Sc4RhPd2Ga (R-3m), (10-10) surface, 6.7 Å film
functional: HSE
remark: doubtful: it includes the strain energy of another functional's geometry
surface energy σ: 1.54 J m⁻²

TlHfS2Cl (P21/m), (001) surface, 8.4 Å film
functional: MS1
remark: doubtful: it includes the strain energy of another functional's geometry
surface energy σ: 0.08 J m⁻²

Sr3SeTe2 (Immm), (010) surface, 13.0 Å film
functional: AM05
remark: doubtful: it includes the strain energy of another functional's geometry
surface energy σ: 0.32 J m⁻²

potassium dichloroiodate(11-20) (P63/mmc), 10.0 Å thick layer
functional: r²SCAN
surface energy σ: 0.10 J m⁻²

Ti4FeZn (P4/mmm), (101) surface, 11.3 Å film
functional: optB86b-vdW
remark: doubtful: it includes the strain energy of another functional's geometry
surface energy σ: 2.37 J m⁻²

SnGeO4 (Pmmm), (100) surface, 7.6 Å film
functional: TPSS
remark: doubtful: it includes the strain energy of another functional's geometry
surface energy σ: 1.84 J m⁻²

CdSn4Te5 (I4/m), (100) surface, 14.8 Å film
functional: r²SCAN
remark: doubtful: it includes the strain energy of another functional's geometry
surface energy σ: 0.25 J m⁻²

Mg3Y2Au4 intermetallic (P-3m1), (10-10) face, 4.1 Å thick layer
functional: GGA-PBEsol
surface energy σ: 1.16 J m⁻²